First-principles data

Q: What does DFT (r2SCAN) give for Si-terminated fluorite CoSi2(111) under a thin melt-quenched Al2O3 layer (coverage 51 atoms/nm², average of 2 configurations, as-cut spacing of 0.77 Å between the top substrate layer and the next (Co) layer, 147 Å² surface cell) (remark: a learned potential made the layer)?
A: The mean Co-Al nearest-neighbour distance for bonds between added atoms and the substrate is 2.55 Å, the mean Si-Al nearest-neighbour distance for bonds between added atoms and the substrate is 2.70 Å and the mean Si-O nearest-neighbour distance for bonds between added atoms and the substrate is 1.75 Å.